At the HSE06 level, a P-on-Hf substitution (P<sub>Hf</sub>) in baddeleyite-type hafnium dioxide (charge 0, spin 1/2, about C1 symmetry, nucleus: O with 1 P at 1.57 Å and 2 Hf at 2.21 to 2.29 Å, 1.57 Å from the atom with the most spin) (remark: this charge is never the stable one) shows a net p spin on the atom (in its PAW sphere) of 0.066 electrons.

At the HSE06 level, N on the Si site (N<sub>Si</sub>) in beta-trisilicon tetranitride (charge 0, spin 1/2, about C1 symmetry, nucleus: N with 1 N at 1.41 Å and 2 Si at 1.79 to 1.82 Å, 1.41 Å from the atom with the most spin) shows a net p spin on the atom (in its PAW sphere) of 0.083 electrons.

According to HSE06, a C interstitial defect (C<sub>i</sub>) in α-quartz silicon dioxide (space group #154) (charge -1, spin 1/2, about C1 symmetry, nucleus: O with 2 Si at 1.61 to 1.63 Å, 2.87 Å from the atom with the most spin, the higher in isotropic coupling's size of 2 such) has a net p spin on the atom (in its PAW sphere) of 0.013 electrons.

At the HSE06 level, interstitial N in alpha-Al2O3 (space group R-3c) (charge 0, spin 1/2, about C1 symmetry, nucleus: N with 1 O at 1.31 Å and 3 Al at 1.87 to 2.04 Å, part of the defect and with the most spin) shows a net p spin on the atom (in its PAW sphere) of 0.330 electrons.